Relaxed structures from a DFT study of SiH3(NMe2) adsorbed on InP(100)-(2×2), ending in P dimers with one H each

They can include metastable forms and reference structures, such as a clean host or a free molecule. Learned potentials proposed many of the starting structures, and made any amorphous part.

A slab (C2H17In32NP40Si), relaxed in r2SCAN+rVV10 with the first 36 atoms held:
93
Lattice="11.7716 0 0 0 11.7716 0 0 0 35" pbc="T T F"
H 9.888 3.954 5
H 4.827 4.875 5
H 4.002 9.84 5
H 10.713 10.761 5
P 0.841 0.858 5.992
P 7.988 2.084 5.992
P 6.727 6.744 5.992
P 2.102 7.97 5.992
P 9.548 3.659 6.342
P 5.167 5.169 6.342
P 3.662 9.545 6.342
P 11.052 11.055 6.342
In 8.865 0.208 7.516
In 11.735 2.735 7.516
In 6.096 2.969 7.502
In 8.619 5.86 7.502
In 2.979 6.093 7.516
In 5.849 8.621 7.516
In 0.21 8.854 7.502
In 2.733 11.746 7.502
P 4.414 1.472 8.81
P 10.3 7.357 8.81
P 1.472 4.414 8.851
P 7.357 10.3 8.851
P 7.357 4.414 9.139
P 1.472 10.3 9.139
P 10.3 1.472 9.177
P 4.414 7.357 9.177
In 0 0 10.48
In 5.886 0 10.48
In 2.943 2.943 10.48
In 8.829 2.943 10.48
In 0 5.886 10.48
In 5.886 5.886 10.48
In 2.943 8.829 10.48
In 8.829 8.829 10.48
P 4.469 4.343 11.947
P 10.244 4.486 11.944
P 10.356 10.229 11.947
P 4.36 10.371 11.946
P 1.543 1.417 11.958
P 7.287 1.525 11.958
P 7.429 7.302 11.956
P 1.401 7.412 11.958
In 0.004 2.963 13.243
In 2.937 5.866 13.246
In 5.891 8.846 13.244
In 8.823 11.752 13.246
In 2.973 0.008 13.593
In 5.859 2.936 13.593
In 8.852 5.888 13.592
In 11.744 8.822 13.594
P 10.296 1.476 14.615
P 4.422 7.35 14.615
P 1.466 4.417 14.655
P 7.36 10.294 14.655
P 7.356 4.412 15.134
P 1.475 10.301 15.132
P 4.415 1.472 15.188
P 10.298 7.353 15.182
In 11.708 0.255 16.331
In 8.893 2.693 16.348
In 3.012 8.573 16.331
In 2.688 3.02 16.374
In 0.252 5.82 16.377
In 5.814 6.125 16.355
In 8.572 8.885 16.374
In 6.144 11.697 16.372
P 11.044 3.658 17.532
P 3.657 5.177 17.532
P 5.16 9.54 17.525
P 9.569 11.042 17.514
P 8.012 0.83 17.883
P 0.832 2.093 17.887
P 2.105 6.745 17.887
P 6.717 7.975 17.893
H 5.373 2.387 18.302
H 7.124 4.256 18.526
H 10.699 3.969 18.869
H 4.021 4.852 18.863
H 4.812 9.857 18.86
H 9.916 10.73 18.851
H 3.869 2.235 19.232
C 4.965 2.227 19.305
H 5.274 1.224 19.636
Si 6.933 4.048 19.992
N 5.409 3.279 20.194
H 8.125 3.299 20.488
H 6.88 5.346 20.706
H 3.693 3.268 21.399
C 4.782 3.219 21.503
H 5.028 2.293 22.042
H 5.102 4.064 22.114

A slab (C2H17In32NP40Si), relaxed in r2SCAN+rVV10 with the first 36 atoms held:
93
Lattice="11.7716 0 0 0 11.7716 0 0 0 35" pbc="T T F"
H 9.888 3.954 5
H 4.827 4.875 5
H 4.002 9.84 5
H 10.713 10.761 5
P 0.841 0.858 5.992
P 7.988 2.084 5.992
P 6.727 6.744 5.992
P 2.102 7.97 5.992
P 9.548 3.659 6.342
P 5.167 5.169 6.342
P 3.662 9.545 6.342
P 11.052 11.055 6.342
In 8.865 0.208 7.516
In 11.735 2.735 7.516
In 6.096 2.969 7.502
In 8.619 5.86 7.502
In 2.979 6.093 7.516
In 5.849 8.621 7.516
In 0.21 8.854 7.502
In 2.733 11.746 7.502
P 4.414 1.472 8.81
P 10.3 7.357 8.81
P 1.472 4.414 8.851
P 7.357 10.3 8.851
P 7.357 4.414 9.139
P 1.472 10.3 9.139
P 10.3 1.472 9.177
P 4.414 7.357 9.177
In 0 0 10.48
In 5.886 0 10.48
In 2.943 2.943 10.48
In 8.829 2.943 10.48
In 0 5.886 10.48
In 5.886 5.886 10.48
In 2.943 8.829 10.48
In 8.829 8.829 10.48
P 4.47 4.342 11.946
P 10.245 4.485 11.947
P 10.356 10.229 11.944
P 4.36 10.372 11.946
P 1.542 1.417 11.957
P 7.286 1.526 11.958
P 7.428 7.302 11.958
P 1.4 7.412 11.956
In 0.005 2.961 13.246
In 2.937 5.867 13.243
In 5.892 8.848 13.246
In 8.823 11.751 13.244
In 2.969 0.006 13.593
In 5.856 2.933 13.593
In 8.856 5.892 13.594
In 11.748 8.826 13.591
P 10.304 1.465 14.615
P 4.407 7.362 14.614
P 1.469 4.418 14.655
P 7.361 10.298 14.657
P 7.354 4.412 15.132
P 1.473 10.302 15.133
P 4.413 1.469 15.189
P 10.302 7.361 15.181
In 11.707 0.248 16.349
In 8.892 2.686 16.331
In 5.816 6.139 16.331
In 2.684 3.016 16.372
In 0.257 5.828 16.373
In 3.015 8.587 16.352
In 8.576 8.893 16.376
In 6.138 11.693 16.378
P 11.03 3.671 17.514
P 3.668 5.173 17.524
P 5.17 9.532 17.533
P 9.555 11.055 17.532
P 7.996 0.849 17.888
P 0.816 2.112 17.884
P 2.112 6.739 17.892
P 6.724 7.965 17.886
H 3.404 0.527 18.332
H 1.636 10.416 18.504
H 10.683 3.984 18.85
H 4.016 4.857 18.86
H 4.799 9.847 18.864
H 9.9 10.744 18.87
H 4.904 0.646 19.274
C 3.808 0.653 19.342
H 3.499 1.645 19.705
Si 1.826 10.598 19.974
N 3.359 11.343 20.195
H 0.642 11.357 20.475
H 1.86 9.288 20.666
H 5.077 11.3 21.396
C 3.988 11.352 21.504
H 3.75 0.487 22.078
H 3.665 10.486 22.084

A slab (C2H17In32NP40Si), relaxed in r2SCAN+rVV10 with the first 36 atoms held:
93
Lattice="11.7716 0 0 0 11.7716 0 0 0 35" pbc="T T F"
H 9.888 3.954 5
H 4.827 4.875 5
H 4.002 9.84 5
H 10.713 10.761 5
P 0.841 0.858 5.992
P 7.988 2.084 5.992
P 6.727 6.744 5.992
P 2.102 7.97 5.992
P 9.548 3.659 6.342
P 5.167 5.169 6.342
P 3.662 9.545 6.342
P 11.052 11.055 6.342
In 8.865 0.208 7.516
In 11.735 2.735 7.516
In 6.096 2.969 7.502
In 8.619 5.86 7.502
In 2.979 6.093 7.516
In 5.849 8.621 7.516
In 0.21 8.854 7.502
In 2.733 11.746 7.502
P 4.414 1.472 8.81
P 10.3 7.357 8.81
P 1.472 4.414 8.851
P 7.357 10.3 8.851
P 7.357 4.414 9.139
P 1.472 10.3 9.139
P 10.3 1.472 9.177
P 4.414 7.357 9.177
In 0 0 10.48
In 5.886 0 10.48
In 2.943 2.943 10.48
In 8.829 2.943 10.48
In 0 5.886 10.48
In 5.886 5.886 10.48
In 2.943 8.829 10.48
In 8.829 8.829 10.48
P 4.467 4.345 11.947
P 10.245 4.486 11.946
P 10.357 10.227 11.946
P 4.36 10.371 11.944
P 1.542 1.419 11.956
P 7.287 1.526 11.958
P 7.431 7.301 11.956
P 1.4 7.412 11.959
In 0.007 2.964 13.246
In 2.932 5.864 13.25
In 5.895 8.848 13.242
In 8.822 11.749 13.245
In 2.965 0.003 13.587
In 5.858 2.937 13.59
In 8.861 5.896 13.594
In 11.745 8.821 13.597
P 10.31 1.461 14.611
P 4.413 7.361 14.61
P 1.461 4.42 14.666
P 7.359 10.296 14.659
P 7.361 4.417 15.127
P 1.472 10.302 15.133
P 4.409 1.468 15.175
P 10.301 7.359 15.195
In 8.899 2.689 16.32
In 5.821 6.139 16.329
In 3.009 8.582 16.337
In 11.7 0.238 16.353
In 2.682 2.998 16.368
In 0.253 5.824 16.397
In 8.575 8.898 16.384
In 6.133 11.705 16.367
P 11.043 3.647 17.527
P 3.685 5.149 17.509
P 5.157 9.546 17.526
P 9.535 11.073 17.529
P 7.98 0.868 17.875
P 0.832 2.085 17.893
P 2.144 6.725 17.876
P 6.711 7.977 17.888
H 0.58 9.315 18.467
H 4.032 4.837 18.846
H 10.672 3.937 18.862
H 10.009 6.764 18.892
H 4.811 9.86 18.862
H 9.882 10.786 18.869
H 9.564 8.357 19.535
C 10.027 7.401 19.794
Si 0.438 9.039 19.942
H 0.301 5.611 20.061
N 11.367 7.596 20.304
H 9.386 6.923 20.544
H 11.451 10.209 20.465
H 1.784 8.979 20.556
C 0.205 6.392 20.828
H 1.204 6.605 21.204
H 11.373 5.989 21.651

A slab (C2H17In32NP40Si), relaxed in r2SCAN+rVV10 with the first 36 atoms held:
93
Lattice="11.7716 0 0 0 11.7716 0 0 0 35" pbc="T T F"
H 9.888 3.954 5
H 4.827 4.875 5
H 4.002 9.84 5
H 10.713 10.761 5
P 0.841 0.858 5.992
P 7.988 2.084 5.992
P 6.727 6.744 5.992
P 2.102 7.97 5.992
P 9.548 3.659 6.342
P 5.167 5.169 6.342
P 3.662 9.545 6.342
P 11.052 11.055 6.342
In 8.865 0.208 7.516
In 11.735 2.735 7.516
In 6.096 2.969 7.502
In 8.619 5.86 7.502
In 2.979 6.093 7.516
In 5.849 8.621 7.516
In 0.21 8.854 7.502
In 2.733 11.746 7.502
P 4.414 1.472 8.81
P 10.3 7.357 8.81
P 1.472 4.414 8.851
P 7.357 10.3 8.851
P 7.357 4.414 9.139
P 1.472 10.3 9.139
P 10.3 1.472 9.177
P 4.414 7.357 9.177
In 0 0 10.48
In 5.886 0 10.48
In 2.943 2.943 10.48
In 8.829 2.943 10.48
In 0 5.886 10.48
In 5.886 5.886 10.48
In 2.943 8.829 10.48
In 8.829 8.829 10.48
P 4.471 4.342 11.944
P 10.244 4.486 11.947
P 10.357 10.226 11.944
P 4.359 10.371 11.947
P 1.542 1.417 11.958
P 7.286 1.526 11.957
P 7.428 7.304 11.958
P 1.4 7.412 11.957
In 0.008 2.965 13.248
In 2.938 5.865 13.241
In 5.893 8.85 13.247
In 8.821 11.748 13.24
In 2.97 0.007 13.594
In 5.861 2.938 13.593
In 8.855 5.894 13.595
In 11.743 8.82 13.593
P 10.297 1.467 14.606
P 4.414 7.355 14.612
P 1.474 4.419 14.656
P 7.359 10.301 14.66
P 7.356 4.415 15.136
P 1.469 10.299 15.134
P 4.416 1.474 15.183
P 10.3 7.358 15.187
In 11.702 0.254 16.334
In 8.906 2.697 16.335
In 5.815 6.135 16.339
In 3.006 8.572 16.334
In 2.687 3.009 16.373
In 0.246 5.813 16.379
In 8.578 8.897 16.379
In 6.145 11.713 16.374
P 11.05 3.652 17.506
P 3.665 5.172 17.53
P 5.15 9.555 17.52
P 9.553 11.061 17.53
P 7.999 0.86 17.889
P 0.831 2.091 17.885
P 2.106 6.738 17.89
P 6.705 7.989 17.872
H 10.662 3.997 18.83
H 4.015 4.861 18.866
H 4.807 9.865 18.858
H 9.9 10.747 18.866
H 9.536 6.822 18.992
H 7.77 5.133 19.126
Si 8.747 5.945 19.902
N 9.857 4.842 20.614
H 11.47 6.186 20.581
H 8.49 3.253 20.722
H 0.133 4.512 20.934
H 8.005 6.808 20.861
H 10.174 2.809 21.02
C 11.147 5.286 21.108
C 9.418 3.585 21.191
H 11.13 5.502 22.185
H 9.251 3.658 22.275
